DFT results

formula & symmetry & system & method & remark & result \\
\hline
O-site N in amorphous Ga-Zn mixed oxide ([Ga]:[Zn] = 1:2) & - & on O site, pre-defect bond distances 1.85 Å to Ga and 2.01/2.01/2.10 Å to Zn & HSE06 (relaxed in HSE06) & a learned potential made the glass; not checked against measurements, and a related check on crystals missed; one site in one model; may include the glass's own relaxation & trap depth Ec − Et (+/0) 1.45 eV; trap depth Ec − Et (0/-) 1.73 eV; trap level Et − Ev (+/-) 1.22 eV; trap level Et − Ev (+/0) 1.36 eV; trap level Et − Ev (0/-) 1.08 eV \\
interstitial O2 in an amorphous In–Ga–Zn oxide with atomic ratio In:Ga:Zn = 1:1:2 & - & next to a void, where at charge 0 it settles as molecular O2 in the triplet state, both O atoms lacking bonds to metal cations & r2SCAN & a learned potential made the glass; not checked against measurements, and a related check on crystals missed; one site in one model; includes a lasting rearrangement of the glass & trap depth Ec − Et (0/2-) 0.42 eV; trap depth Ec − Et (0/-) 0.55 eV; trap depth Ec − Et (-/2-) 0.28 eV \\
V_O defect in amorphous In-Ta oxide, In/Ta = 5/1 & - & averaged across sites & HSE06 & a learned potential made the glass; not checked against measurements; the RPA puts such levels lower in energy; single trapped electrons weren't searched, and may be lower in hybrids; at some sites another trap is over 1 eV lower & depth of the +2/0 charge-transition level below the conduction-band minimum, same site for both charge states 0.02 eV \\
interstitial O in amorphous InGaZnO4 (cooled at 270 K/ps) & - & at a site where it rests at charge 0 as a peroxide ion, with O bonded to In at 2.15 Å, In at 2.21 Å, Zn at 2.36 Å, and O bonded to Zn at 1.99 Å, Zn at 2.12 Å & HISS & a learned potential made the glass; not checked against measurements, and a related check on crystals missed; a single hole may be bound too weakly; one site in one model; a lower form of another sort isn't counted & trap depth Ec − Et (0/-) 0.63 eV; trap depth Ec − Et (-/2-) 1.89 eV; trap level Et − Ev (0/-) 2.79 eV; trap level Et − Ev (-/2-) 1.53 eV \\
substitutional F at the O site in a-InGaZnO with In:Ga:Zn = 5:1:6 & - & on O site, pre-defect bond distances 1.87 Å to Ga and 2.02/2.10/2.14 Å to Zn & r2SCAN & a learned potential made the glass; not checked against measurements; one site in one model; one of its charges may have a lower form; may include the glass's own relaxation; includes a lasting rearrangement of the glass; in a larger cell the conduction band may take its electrons & trap depth Ec − Et (+/-) -0.93 eV \\
O-site N in amorphous In-Zn mixed oxide ([In]:[Zn] = 1:2) & - & O site, original bond lengths Zn–O 1.94 Å, In–O 2.17 Å, In–O 2.17 Å, Zn–O 2.32 Å & HSE06 & a learned potential made the glass; not checked against measurements, and a related check on crystals missed; the RPA puts such levels lower in energy; one site in one model; includes a lasting rearrangement of the glass & trap depth Ec − Et (+/-) 0.67 eV \\
interstitial H in amorphous In-Ge oxide (In:Ge = 5:1) & - & 155-atom sample no. 4 & DD-PBE0 & a learned potential made the glass; not checked against measurements & Ec − E(+1/-1) between the ground-state sites of the two charge states (q = -1: hydride only) -0.75 eV; E_CBM − ε(+1/-1), each charge state in its own ground-state site -0.30 eV \\
hafnium zirconate (HfZrO4) & Cmmm & tantalum on the zirconium site & DD-RSH-CAM & spin-orbit coupling matters here, and is left out; less sure for a partly filled d or f shell; the carriers may be the host's own; a charge may not be stable; this method missed its lab check & trap depth Ec − Et (0/-) 0.60 eV \\
O_i in a-In2O3 & - & site whose q = 0 relaxed structure is a peroxide, In–O distances 2.16 and 2.22 Å to one O and 2.11, 2.33 and 2.53 Å to its partner & HISS & a learned potential made the glass; not checked against measurements, and a related check on crystals missed; a single hole may be bound too weakly; one site in one model & trap depth Ec − Et (0/-) 0.78 eV; trap depth Ec − Et (-/2-) 1.45 eV; trap level Et − Ev (0/-) 2.15 eV; trap level Et − Ev (-/2-) 1.48 eV \\
free-standing hexagonal BN monolayer with one N atom replaced by Hf & - & - & r2SCAN+rVV10 + spin-orbit coupling & the conduction band edge is a weakly bound state; such values missed their lab check & trap depth Ec − Et (2+/+) 6.76 eV \\
H interstitial in amorphous In-Mg-O (In:Mg = 5:1) & - & 145-atom supercell, sample 5 & DD-PBE0 & a learned potential made the glass; not checked against measurements & Ec − E(+1/-1) between the ground-state sites of the two charge states (q = -1: hydride only) -0.95 eV; E_CBM − ε(+1/-1), each charge state in its own ground-state site -0.74 eV \\
O-site N in amorphous Ga-Zn mixed oxide ([Ga]:[Zn] = 2:1) & - & averaged across sites & r2SCAN & a learned potential made the glass; not checked against measurements, and a related check on crystals missed; a single hole may be bound too weakly & trap depth Ec − Et (+/0) 1.37 eV; trap depth Ec − Et (0/-) 1.00 eV; trap level Et − Ev (+/0) 0.49 eV; trap level Et − Ev (0/-) 0.86 eV \\